DFT results

| Crystal | Space group | System | Method | Remark | Calculated bandgap [eV] |
|---|---|---|---|---|---|
| yttrium scandium aluminum nitride Y2Sc2AlN5 | R3m, #160 | +1% [1-100] uniaxial strain | LDA | doubtful: the gap is so narrow that the bands may be crossed or inverted | 0.0 |
| copper titanium chloride Cu2TiCl6 | R3, #146 | - | HSE06+D3(BJ) | - | 2.1 |
| rubidium sodium hydride RbNa2H3 | Immm, #71 | - | RS-DDH+SOC | - | 5.4 |
| Au-Pb-Bi compound AuPbBi | P3m1, #156 | - | HSE06 | doubtful: it relaxed to a cell whose proportions differ from the given one's by over 8% | 0.0 |
| CdZn2Se3 | Imm2 | at 1 GPa | HISS | - | 2.4 |
| TaSbV2O10 | Amm2, #38 | - | evGW0@r²SCAN | - | 3.8 |
| LaRu2SiAs | I4mm | - | HISS+SOC | - | 0.0 |
| Nb-Ru-Mn compound NbRu2Mn | Fm-3m, #225 | - | HSE06 | - | 0.0 |
| LiNbO2 | P63/mmc | -2% uniaxial strain along [11-20] | evGW@r²SCAN | - | 2.6 |
| ordered Ta0.5Nb0.5CoSi0.75Ge0.25 | I-42m, #121 | - | PBEsol | - | 1.0 |
| Mo-Cu compound MoCu3 | Pm-3m, #221 | - | PBEsol+DMFT | not the ground state | 0.0 |
| In2Al2N3Sb | Pm, #6 | +3% (100) biaxial strain, out-of-plane dimension fixed | HSE06 | - | 0.0 |